Be4Si3P2Se3 (P-4m2) was studied in r2SCAN, where its density equals 3.30 g/cm³, its energy above competing phases equals 25 meV/atom and its cohesive energy equals 4.23 eV/atom.
lanthanum nitride (Fm-3m) (temperature: 300) was studied in Boltzmann equation in PET-MAD, on a structure that the potential relaxed and DFT didn't, where its mean lattice thermal conductivity at 300 K by the Boltzmann equation in a learned potential equals 8.11 W/(m K), its lattice thermal conductivity in its best direction at 300 K by the Boltzmann equation in a learned potential equals 8.11 W/(m K), its lattice thermal conductivity in its worst direction at 300 K by the Boltzmann equation in a learned potential equals 8.11 W/(m K), its ratio of the best direction's lattice thermal conductivity to the worst's at 300 K by the Boltzmann equation in a learned potential equals 1.00, its mean lattice thermal conductivity with one isotope of each element at 300 K by the Boltzmann equation in a learned potential equals 8.11 W/(m K) and its mean width of the phonons, as a share of their frequency, at 300 K by the Boltzmann equation in a learned potential equals 3.90 %.
scandium tantalate (I-4m2) was studied in a fit to the RPA's screening (on r²SCAN's bands), where its inverse range of the screening equals 1.37 Å⁻¹.
Ba$_{2}$MoO$_{5}$ (P2$_{1}$2$_{1}$2$_{1}$) was studied in r²SCAN+U, where its bulk modulus equals 70 GPa.